{"formula": "Lu2Pt", "sg": "Pnma", "case": "r2SCAN structure, axes b < a < c", "xc": "DFT (PBEsol)", "ballistic conductance per area (across the (111) plane) [×10¹⁵ S/m²]": 0.381}
{"formula": "LaPdCd2", "sg": "Cmcm, orthorhombic", "case": "r2SCAN-relaxed structure, a < c < b", "xc": "r2SCAN + spin-orbit coupling", "ballistic conductance per area (across the (111) plane) [×10¹⁵ S/m²]": 0.400}
{"formula": "HfPdSi", "sg": "Pnma, orthorhombic", "case": "r²SCAN geometry, b < a < c setting", "xc": "r2SCAN + spin-orbit coupling", "remark": "its Fermi surface is small, so slight doping could change this greatly", "ballistic conductance per area (across the (111) plane) [×10¹⁵ S/m²]": 0.0464}
{"formula": "Nb2C", "sg": "P-3m1, trigonal", "case": "after r2SCAN structural relaxation", "xc": "r2SCAN + spin-orbit coupling", "remark": "the lattice has imaginary phonons at 295 K in one or more functionals", "ballistic conductance per area (across the (0001) plane) [×10¹⁵ S/m²]": 0.302, "ballistic conductance per area (across the (10-10) plane) [×10¹⁵ S/m²]": 0.271, "ballistic conductance per area (across the (11-20) plane) [×10¹⁵ S/m²]": 0.268, "ballistic conductance per area (across the (10-11) plane) [×10¹⁵ S/m²]": 0.287}